DFT (PBEsol) gives Rh substituting for Ag in L12 Pt3Ag (Pm-3m) (1 in 8) an average DOS within approximately ±0.4 eV of the Fermi level of 1.006 states/eV per atom.
DFT (r2SCAN) gives a Re substitutional on Sn in RhSn2 (I4/mcm, No. 140) (substituted fraction x = 1/16) an average DOS within approximately ±0.4 eV of the Fermi level of 0.485 states/eV per atom.
DFT (PBEsol) predicts that In substituting for Ge (site 4 of 5) in SnGe9 (Cm) (1 in 27) has an average DOS within approximately ±0.4 eV of the Fermi level of 0.140 states/eV per atom.
TPSS predicts that Hf2Zr2Al2C5 (Cm, No. 8) has an average DOS within approximately ±0.4 eV of the Fermi level of 0.315 states/eV per atom.
rMS-RPBEl gives Pb substituting for Mo (next to 2 V and 6 W) in VW5Mo6 (Immm) (1 in 12) an average DOS within approximately ±0.4 eV of the Fermi level of 0.549 states/eV per atom.
hybrid DFT (HSE06) gives a neutral B vacancy (next to 2 B, 4 Fe and 4 Ni) in FeNi3B2 (C2) (36-atom cell) an average DOS within approximately ±0.4 eV of the Fermi level of 0.274 states/eV per atom, a spin polarization ratio near the Fermi energy of -22.26 %, a cell spin magnetic moment of 22.11 μ_B and a largest single-site spin moment (m_max) of 3.131 μ_B.
hybrid DFT (HSE06) predicts that Sc substituting for Y in Y2IrAl3 (P63/mmc) (1 in 12) has an average DOS within approximately ±0.4 eV of the Fermi level of 0.291 states/eV per atom.
optB88-vdW predicts that a neutral Ge antisite on the Sn site (4-fold site) in La2Ir4Sn3Ge (P-4m2, No. 115) (30-site supercell) has an average DOS within approximately ±0.4 eV of the Fermi level of 0.579 states/eV per atom.